Computed values

Crystal & Case & Theory & Remark & Result \\
\hline
beta-Si$_3$N$_4$ (0001) (clean surface) & C atom (in C6H14NSi; bonded to H, N and 2 C; one of 2 alike) of reacted SiH3(NiPr2) (split into C6H14NSi (on N and Si), H (on Si) and 2 × H (on N)), surface coverage 0.67 nm⁻² & r²SCAN on r²SCAN+rVV10 geometries & the surface is metastable, as it has a lower form; other products may be lower & Bader charge on C in the ground state 0.41 e; Bader charge of C with the core hole (hole charge included) -0.70 e; number of electrons gained by the adsorbate on core-hole formation from Bader analysis, which overestimates the charge transfer 0.19; max–min spread in initial-state C 1s chemical shifts among like atoms 0.17 eV \\
clean hexagonal La$_2$O$_3$(0001) & C atom (bonded to 3 H and N; one of 6 alike) of intact adsorbed HfCp(NMe2)3, surface coverage 0.83 nm⁻² & r²SCAN on r²SCAN+rVV10 geometries & a little less sure, as it converged slowly & Bader charge of C with the core hole (hole charge included) -0.76 e; number of electrons gained by the adsorbate on core-hole formation from Bader analysis, which overestimates the charge transfer 0.14 \\
4H-silicon carbide & F incorporated on the C sublattice neighboring Sc incorporated on the Si sublattice, 4H polytype, charge +2, on the C site with 4 Si at 1.88 to 1.90 Å and the Si site with 4 C at 1.88 to 1.89 Å, atom: C with 3 Si at 1.83 to 1.84 Å and 1 Sc at 2.08 Å, 2.1 Å from the defect & DFT (r2SCAN) & - & ground-state Bader charge of C -2.60 e; C Bader charge variation ΔQ with respect to the perfect lattice 0.13 e \\
hydroxylated β-Ga$_2$O$_3$(010) (5.8 terminal OH/nm², 5.8 bridging OH/nm²) & C atom (in C5H7O2; bonded to 3 H and C; 1.5 Å above the adsorbate-free surface's top heavy atom) of reacted acetylacetone (enol) (split into C5H7O2 (on Ga) and H (on O)), surface coverage 0.73 nm⁻² & r²SCAN on r²SCAN+rVV10 geometries & other products may be lower & Bader charge on C in the ground state -0.05 e; Bader charge of C with the core hole (hole charge included) -1.15 e; number of electrons gained by the adsorbate on core-hole formation from Bader analysis, which overestimates the charge transfer 0.11 \\
amorphous InGaZnO$_4$ bearing 6.9 OH groups per square nanometer & C atom (in C6H15O3Ti; bonded to H, O and 2 C; one of 2 alike) of the adsorbed product of the step O-Ti(OiPr)3* + H2O → O-Ti(OH)(OiPr)2* + iPrOH (earlier: Ti(OiPr)4 binds at O-H and loses OiPr as iPrOH), surface coverage 0.86 nm⁻² & r²SCAN on r²SCAN+rVV10 geometries & one small patch, and a learned potential made the glass; the surface is metastable, as it has a lower form; the product may have lower forms & Bader charge on C in the ground state 0.58 e; Bader charge of C with the core hole (hole charge included) -0.51 e; number of electrons gained by the adsorbate on core-hole formation from Bader analysis, which overestimates the charge transfer 0.19; max–min spread in initial-state C 1s chemical shifts among like atoms 0.10 eV \\
fluorinated wurtzite ZnO(10-10), with 11.9 F per nm² & C atom (bonded to 3 H and Si; one of 3 alike) of intact adsorbed SiMe3(NMe2), coverage 0.75 per nm² & r²SCAN on r²SCAN+rVV10 geometries & the surface is metastable, as it has a lower form; a bond of the surface opens & Bader charge on C in the ground state -0.73 e; Bader charge of C with the core hole (hole charge included) -1.42 e; number of electrons gained by the adsorbate on core-hole formation from Bader analysis, which overestimates the charge transfer 0.06; max–min spread in initial-state C 1s chemical shifts among like atoms 0.33 eV \\
hydroxylated α-Al$_2$O$_3$ (0001) facet with bridge-bonded OH at a surface concentration of 15.3/nm² & C atom (in a molecule with no bond to the surface; bonded to 3 H and O) of intact adsorbed Hf(MeCp)2Me(OMe), surface coverage 0.73 nm⁻² & r²SCAN on r²SCAN+rVV10 geometries & - & Bader charge on C in the ground state 0.56 e; Bader charge of C with the core hole (hole charge included) -0.56 e; number of electrons gained by the adsorbate on core-hole formation from Bader analysis, which overestimates the charge transfer 0.06 \\
HfO$_2$(-111) (monoclinic, fluorinated, F coverage 18.3 nm⁻²) & C atom (bonded to N and 2 C; one of 2 alike) of intact adsorbed benzotriazole, surface coverage 0.76 nm⁻² & r²SCAN on r²SCAN+rVV10 geometries & the surface is metastable, as it has a lower form; a bond of the surface opens & Bader charge on C in the ground state 0.46 e; Bader charge of C with the core hole (hole charge included) -0.78 e; number of electrons gained by the adsorbate on core-hole formation from Bader analysis, which overestimates the charge transfer 0.14; max–min spread in initial-state C 1s chemical shifts among like atoms 0.29 eV \\
Ru(0001), with a full layer of H in fcc hollows & C atom (in a molecule with no bond to the surface; bonded to N and 2 C) of intact adsorbed aniline, coverage 0.99 per nm² & r²SCAN on r²SCAN+rVV10 geometries & a charge-transfer final state, so the main line may lie higher & Bader charge of C with the core hole (hole charge included) -0.81 e; number of electrons gained by the adsorbate on core-hole formation from Bader analysis, which overestimates the charge transfer 0.41 \\
α-cristobalite SiO$_2$(101) surface with 4.9 single silanol groups per nm² & C atom (in C4H10AlO3; bonded to 3 H and C) of the adsorbed product of the step O-AlEt2* + O3 → O-AlEt(CH2CH2-OOOH)* (earlier: AlEt3 monomer binds at O-H and loses Et as C2H6), surface coverage 0.61 nm⁻² & r²SCAN on r²SCAN+rVV10 geometries & the product may have lower forms & Bader charge on C in the ground state 0.02 e; Bader charge of C with the core hole (hole charge included) -1.09 e; number of electrons gained by the adsorbate on core-hole formation from Bader analysis, which overestimates the charge transfer 0.07 \\